Calculated properties

Q: What does transition-state theory on RPBE with r²SCAN+rVV10's prefactor give for a single Fe atom adsorbed at an A-type, square-microfaceted step of Ag(111) (remark: the same calculation in r2SCAN+rVV10 missed its lab check on barriers)?
A: The single-path rate of adatom descent at the step via the hopping mechanism at 25 °C is 73000 s⁻¹, the single-path rate of adatom descent at the step via the hopping mechanism at 100 °C is 2.4e+06 s⁻¹, the single-path rate of adatom descent at the step via the hopping mechanism at 250 °C is 1.3e+08 s⁻¹ and the single-path rate of adatom descent at the step via the hopping mechanism at 400 °C is 1.2e+09 s⁻¹.

Q: What does r²SCAN+rVV10 give for a wurtzite-type Ga0.67Sc0.33N(0001) capacitor with Al-terminated IrAl(001) electrodes at zero bias (8 cation planes thick, ordered alloy with zigzag chains of the rarer cation, CsCl-type IrAl strained to fit the film, abrupt single-domain model, at the interface that the polarization points toward) (remark: not checked against measurements)?
A: The interfacial Ga–Al contact density (Ga in the film, Al in the electrode) is 7.0 per nm², the d_min(Ga_film–Al_electrode) is 2.58 angstrom, the average Ga(film)–Al(electrode) contact distance is 2.66 angstrom, the interfacial Sc–Al contact density (Sc in the film, Al in the electrode) is 4.7 per nm², the d_min(Sc_film–Al_electrode) is 2.96 angstrom and the average Sc(film)–Al(electrode) contact distance is 3.13 angstrom.

Q: What does r²SCAN+rVV10 give for polar orthorhombic (Pca21) ZrO2 with Al on 3.12% of the cation sites and Cl on 1.56% of the anion sites (stress-free, one Zr31AlO63Cl SQS, homogeneous ferroelectric reversal, oxygen shifting across the cation planes via the Pbcm phase)?
A: The V/N_cation at the transition state is 33.15 Å^3 and the calculated E_gap (at the transition state) is 4.27 eV.

Task: estimate the result of a mean-field microkinetic model on rev-vdW-DF2 (worse than guessing on published processes) for thermal ALD of ZrAl3 on Al-terminated D023-ZrAl3(110) from ZrCl4, then Al(N(CH3)2)3, then H2 (doses: 10 Pa for 2 s then 100 Pa for 10 s then 100 Pa for 10 s, with 5 s purges) (remark: this model missed its lab check; saturation is unsure, as dense layers rebuild the surface; self-limited growth, with solid C favoured).
Answer: net Al growth per cycle at 300 °C 2.1 atoms/nm² and net Zr growth per cycle at 300 °C 0.69 atoms/nm²

Q: What does DFT (r2SCAN) give for an O atom (bonded to 1 In and 3 Zn; 2.92 Å from the defect) at an O vacancy holding two H (charge 0; as two H on metals; the missing O was bonded to 2 In, 1 Ga and 1 Zn; nearest metals Zn at 2.1 Å, In at 2.2 Å, Ga at 2.3 Å, In at 2.4 Å and In at 3.3 Å) in a-InGaZnO (In:Ga:Zn = 1:2:1) (remark: not checked against measurements; a learned potential made the glass; with the core hole its sign may differ)?
A: The O 1s binding energy shift without final-state effects, relative to the O average in the defect-free film is 0.30 eV and the change in the atom's initial-state O 1s binding energy on introducing the defect is -0.06 eV.

Task: estimate the optB88-vdW//rev-vdW-DF2 result for the reaction Pt(CH3)F5* + H* → PtF5* + CH4* on Pt(111) (remark: this method puts whole depositions too far uphill).
Answer: surface reaction energy ΔE, each adsorbate in its own cell 0.12 eV

Q: What does RPBE give for yttrium at the Σ3 (111)[1-10] symmetric tilt grain boundary in fcc copper (1 solute atom per 0.66 nm²) (remark: the same calculation in r2SCAN missed its lab check)?
A: The segregation energy at the preferred site with respect to the substitutional position in bulk Cu (negative = exothermic) is 0.07 eV.

Task: estimate the rev-vdW-DF2 result for the band of the symmetric Si-C stretch of CH3 bonded to Si (mixed with the symmetric Si-O stretch of O bonded to two Si; motion of the slab's own bonds; one mode per cell) at the reacting site after the step O-H* + SiMe3Cl → O-SiMe2Cl* + CH4 on α-cristobalite SiO2(101) with 4.9 single silanols per nm² (1.6 nm² cell) (remark: not checked against measurements; the product may have lower forms; less sure, as it couples to atoms that were held).
Answer: integrated IR absorption intensity per cell, polarised along the surface normal 2.0 km/mol

Q: What does DFT (r2SCAN) give for an O vacancy with added 2 H near the interface of SiO2 on GaN(1-100) (0.7 Å into the amorphous SiO2 from interface 1) (remark: one site in one model; a metastable level in HSE06; the same calculation in HSE06 missed its lab check)?
A: The thermodynamic charge transition level ε(+1/0) referenced to the GaN valence band maximum is 1.29 eV.

Q: What does RPBE give for the Al-doped Σ7 (0001) twist grain boundary of hcp Ru (with 0.75 solute atoms per square nanometre) (remark: the same calculation in r2SCAN missed its lab check)?
A: The segregation energy at the most stable site, relative to the most stable site in bulk Ru (negative = bound) is -0.52 eV.

Q: What does HSE06 on r²SCAN geometries give for an O atom (bonded to 2 In and 1 Zn; to 3 In without the defect; 1.69 Å from the defect) at interstitial H (charge -1; as a hydroxyl; nearest metals Zn at 2.2 Å, In at 2.3 Å, In at 2.6 Å, In at 2.8 Å and In at 3.4 Å) in amorphous In-Zn oxide (In:Zn = 5:1) (remark: such values missed their lab check; a learned potential made the glass; it may ionize in a larger cell; metals trap two of the electrons, and in HSE06 such forms are almost never as stable as charge +1)?
A: The C_Q(¹⁷O) is 4.27 MHz.

Q: What does DFT (r2SCAN) give for a Zn atom (bonded to 4 O; 2.68 Å from the defect) at interstitial H (charge +1; as a hydroxyl; nearest metals Zn at 2.4 Å, Zn at 2.4 Å, Zn at 2.4 Å, Zn at 2.7 Å and Ga at 2.7 Å) in amorphous GaZnO_x (Ga/Zn = 1/1) (remark: not checked against measurements; a learned potential made the glass; without the cell's charged background, about 0.2 eV higher per unit of positive charge; with the core hole its sign may differ)?
A: The Zn 1s binding energy shift without final-state effects, relative to the Zn average in the defect-free film is 0.18 eV and the change in the atom's initial-state Zn 1s binding energy on introducing the defect is -0.06 eV.